crystal & symmetry & functional & volume [Å³ per atom] \\
\hline
CsRbKSb & F-43m & r2SCAN+rVV10 & 40.9 \\